Computed values

## FE BaTiO3 (tetragonal, P4mm, (001) orientation) between the Co-terminated faces of two CoAl(001) electrodes shorted together, 16 cation planes thick, ending in TiO2 below and BaO above, CsCl-type CoAl strained to fit the film, abrupt single-domain model, polarized toward the top interface, planes counted from the interface that the polarization points away from
r2SCAN+rVV10 results
remark: not checked against measurements
layer-resolved density of states at E_F for cation layer 13: 0.048 per eV per cation
layer-resolved density of states at E_F for cation layer 14: 0.0020 per eV per cation
layer-resolved density of states at E_F for cation layer 15: 0.26 per eV per cation
layer-resolved density of states at E_F for cation layer 16: 0.021 per eV per cation

## T-phase (P4mm) BaTiO3 (001) layer between two grounded Pt (001) contacts, 16 cation planes thick, ending in TiO2 below and BaO above, fcc Pt strained to fit the film, abrupt single-domain model, polarized toward the top interface, reached by spontaneous reversal from the opposite polarity, planes counted from the interface that the polarization points away from
r2SCAN+rVV10 results
remark: not checked against measurements
layer-resolved density of states at E_F for cation layer 13: 0.00063 per eV per cation
layer-resolved density of states at E_F for cation layer 14: 0.00013 per eV per cation
layer-resolved density of states at E_F for cation layer 15: 0.010 per eV per cation
layer-resolved density of states at E_F for cation layer 16: 0.016 per eV per cation

## a shorted capacitor of tetragonal (P4mm) PbTiO3 (001) between SrO-ended SrRuO3(001) electrodes, 17 cation planes thick, ending in TiO2, cubic perovskite SrRuO3 strained to fit the film, abrupt single-domain model, with Al in place of all the outermost cations at its top interface, polarized toward the top interface, reached by spontaneous reversal from the opposite polarity, planes counted from the interface that the polarization points away from
r2SCAN+rVV10 results
remark: not checked against measurements
layer-resolved density of states at E_F for cation layer 13: 1.7e-05 per eV per cation
layer-resolved density of states at E_F for cation layer 14: 8.1e-05 per eV per cation
layer-resolved density of states at E_F for cation layer 15: 0.00078 per eV per cation
layer-resolved density of states at E_F for cation layer 16: 0.0030 per eV per cation
layer-resolved density of states at E_F for cation layer 17: 0.00056 per eV per cation

## short-circuited capacitor of tetragonal P4mm KNbO3(001) with VN(001) electrodes, 17 cation planes thick, ending in NbO2, rock-salt VN strained to fit the film, abrupt single-domain model, planes counted from the interface that the polarization points away from
r2SCAN+rVV10 results
remark: not checked against measurements
layer-resolved density of states at E_F for cation layer 13: 0.33 per eV per cation
layer-resolved density of states at E_F for cation layer 14: 0.0051 per eV per cation
layer-resolved density of states at E_F for cation layer 15: 0.41 per eV per cation
layer-resolved density of states at E_F for cation layer 16: 0.0066 per eV per cation
layer-resolved density of states at E_F for cation layer 17: 0.38 per eV per cation

## a shorted capacitor of tetragonal (P4mm) KNbO3 (001) between Co-ended CoAl(001) electrodes, 17 cation planes thick, ending in KO, CsCl-type CoAl strained to fit the film, abrupt single-domain model, planes counted from the interface that the polarization points away from
r2SCAN+rVV10 results
remark: not checked against measurements
layer-resolved density of states at E_F for cation layer 13: 2.8e-05 per eV per cation
layer-resolved density of states at E_F for cation layer 14: 0.0036 per eV per cation
layer-resolved density of states at E_F for cation layer 15: 0.00095 per eV per cation
layer-resolved density of states at E_F for cation layer 16: 0.067 per eV per cation
layer-resolved density of states at E_F for cation layer 17: 0.044 per eV per cation

## (001)-oriented SrMoO3/P4mm-KNbO3/SrMoO3 heterostructure with SrO-terminated electrodes under short-circuit boundary conditions, 17 cation planes thick, ending in NbO2, cubic perovskite SrMoO3 strained to fit the film, abrupt single-domain model, planes counted from the interface that the polarization points away from
r2SCAN+rVV10 results
remark: not checked against measurements
layer-resolved density of states at E_F for cation layer 13: 0.66 per eV per cation
layer-resolved density of states at E_F for cation layer 14: 0.0071 per eV per cation
layer-resolved density of states at E_F for cation layer 15: 0.43 per eV per cation
layer-resolved density of states at E_F for cation layer 16: 0.0046 per eV per cation
layer-resolved density of states at E_F for cation layer 17: 0.38 per eV per cation

## a shorted capacitor of tetragonal (P4mm) KNbO3 (001) between TiC(001) electrodes, 16 cation planes thick, ending in NbO2 below and KO above, rock-salt TiC strained to fit the film, abrupt single-domain model, polarized toward the top interface, planes counted from the interface that the polarization points away from
r2SCAN+rVV10 results
remark: not checked against measurements; the electrode is strained by up to 8.1%
layer-resolved density of states at E_F for cation layer 13: 0.45 per eV per cation
layer-resolved density of states at E_F for cation layer 14: 0.0078 per eV per cation
layer-resolved density of states at E_F for cation layer 15: 0.60 per eV per cation
layer-resolved density of states at E_F for cation layer 16: 0.0088 per eV per cation

## T-phase (P4mm) PbTiO3 (001) layer between two grounded Al (001) contacts, 17 cation planes thick, ending in PbO, fcc Al strained to fit the film, abrupt single-domain model, planes counted from the interface that the polarization points away from
r2SCAN+rVV10 results
remark: not checked against measurements
layer-resolved density of states at E_F for cation layer 13: 0.00018 per eV per cation
layer-resolved density of states at E_F for cation layer 14: 0.0028 per eV per cation
layer-resolved density of states at E_F for cation layer 15: 0.0095 per eV per cation
layer-resolved density of states at E_F for cation layer 16: 0.049 per eV per cation
layer-resolved density of states at E_F for cation layer 17: 0.23 per eV per cation

## a shorted capacitor of tetragonal (P4mm) BaTiO3 (001) between SrO-ended SrRuO3(001) electrodes, 17 cation planes thick, ending in TiO2, at -2% biaxial strain, cubic perovskite SrRuO3 strained to fit the film, abrupt single-domain model, planes counted from the interface that the polarization points away from
r2SCAN+rVV10 results
remark: not checked against measurements
layer-resolved density of states at E_F for cation layer 13: 3.3e-05 per eV per cation
layer-resolved density of states at E_F for cation layer 14: 4.9e-06 per eV per cation
layer-resolved density of states at E_F for cation layer 15: 0.00070 per eV per cation
layer-resolved density of states at E_F for cation layer 16: 0.00078 per eV per cation
layer-resolved density of states at E_F for cation layer 17: 0.024 per eV per cation

## FE KNbO3 (tetragonal, P4mm, (001) orientation) between the Rh-terminated faces of two RhAl(001) electrodes shorted together, t_FE = 17 cation layers, KO-terminated, RhAl (CsCl type) strained to the FE lattice, sharp interfaces, single domain, layer index starting at the interface at the tail of P
r2SCAN+rVV10 results
remark: not checked against measurements; the electrode is strained by up to 5.6%
layer-resolved density of states at E_F for cation layer 13: 7.5e-06 per eV per cation
layer-resolved density of states at E_F for cation layer 14: 0.0012 per eV per cation
layer-resolved density of states at E_F for cation layer 15: 0.00029 per eV per cation
layer-resolved density of states at E_F for cation layer 16: 0.029 per eV per cation
layer-resolved density of states at E_F for cation layer 17: 0.056 per eV per cation

## (001)-oriented SrIrO3/P4mm-PbTiO3/SrIrO3 heterostructure with IrO2-terminated electrodes under short-circuit boundary conditions, 17 cation planes thick, ending in PbO, cubic perovskite SrIrO3 strained to fit the film, abrupt single-domain model, planes counted from the interface that the polarization points away from
r2SCAN+rVV10 results
remark: not checked against measurements
layer-resolved density of states at E_F for cation layer 13: 6.4e-05 per eV per cation
layer-resolved density of states at E_F for cation layer 14: 0.0014 per eV per cation
layer-resolved density of states at E_F for cation layer 15: 0.0043 per eV per cation
layer-resolved density of states at E_F for cation layer 16: 0.018 per eV per cation
layer-resolved density of states at E_F for cation layer 17: 0.16 per eV per cation

## a shorted capacitor of tetragonal (P4mm) PbTiO3 (001) between Pt(001) electrodes, 17 cation planes thick, ending in PbO, fcc Pt strained to fit the film, single domain, with Ba in place of all the outermost cations at its top interface, polarized away from the top interface, planes counted from the interface that the polarization points away from
r2SCAN+rVV10 results
remark: not checked against measurements; an interface reacted
layer-resolved density of states at E_F for cation layer 13: 6.8e-05 per eV per cation
layer-resolved density of states at E_F for cation layer 14: 0.00056 per eV per cation
layer-resolved density of states at E_F for cation layer 15: 0.0024 per eV per cation
layer-resolved density of states at E_F for cation layer 16: 0.0094 per eV per cation
layer-resolved density of states at E_F for cation layer 17: 0.10 per eV per cation

## a shorted capacitor of tetragonal (P4mm) BaTiO3 (001) between TiN(001) electrodes, 17 cation planes thick, ending in BaO, rock-salt TiN strained to fit the film, abrupt single-domain model, planes counted from the interface that the polarization points away from
r2SCAN+rVV10 results
remark: not checked against measurements; the electrode is strained by up to 6.1%
layer-resolved density of states at E_F for cation layer 13: 0.0031 per eV per cation
layer-resolved density of states at E_F for cation layer 14: 0.28 per eV per cation
layer-resolved density of states at E_F for cation layer 15: 0.0042 per eV per cation
layer-resolved density of states at E_F for cation layer 16: 0.44 per eV per cation
layer-resolved density of states at E_F for cation layer 17: 0.020 per eV per cation

## T-phase (P4mm) PbZr0.5Ti0.5O3 (001) layer between two grounded Ag (001) contacts, 17 cation planes thick, ending in (Zr,Ti)O2, ordered alloy, fcc Ag strained to fit the film, abrupt single-domain model, planes counted from the interface that the polarization points away from
r2SCAN+rVV10 results
remark: not checked against measurements
layer-resolved density of states at E_F for cation layer 13: 6.7e-05 per eV per cation
layer-resolved density of states at E_F for cation layer 14: 4.2e-05 per eV per cation
layer-resolved density of states at E_F for cation layer 15: 0.0028 per eV per cation
layer-resolved density of states at E_F for cation layer 16: 0.0083 per eV per cation
layer-resolved density of states at E_F for cation layer 17: 0.18 per eV per cation

## FE PbTiO3 (tetragonal, P4mm, (001) orientation) between the Ir-terminated faces of two IrAl(001) electrodes shorted together, t_FE = 17 cation layers, TiO2-terminated, IrAl (CsCl type) strained to the FE lattice, sharp interfaces, single domain, layer index starting at the interface at the tail of P
r2SCAN+rVV10 results
remark: not checked against measurements; the electrode is strained by up to 8.3%
layer-resolved density of states at E_F for cation layer 13: 0.074 per eV per cation
layer-resolved density of states at E_F for cation layer 14: 0.0030 per eV per cation
layer-resolved density of states at E_F for cation layer 15: 0.30 per eV per cation
layer-resolved density of states at E_F for cation layer 16: 0.043 per eV per cation
layer-resolved density of states at E_F for cation layer 17: 0.13 per eV per cation

## T-phase (P4mm) KNbO3 (001) layer between two grounded V (001) contacts, 17 cation planes thick, ending in NbO2, bcc V strained to fit the film, abrupt single-domain model, planes counted from the interface that the polarization points away from
r2SCAN+rVV10 results
remark: not checked against measurements; the electrode is strained by up to 5.8%
layer-resolved density of states at E_F for cation layer 13: 0.0022 per eV per cation
layer-resolved density of states at E_F for cation layer 14: 0.00018 per eV per cation
layer-resolved density of states at E_F for cation layer 15: 0.013 per eV per cation
layer-resolved density of states at E_F for cation layer 16: 0.0016 per eV per cation
layer-resolved density of states at E_F for cation layer 17: 0.19 per eV per cation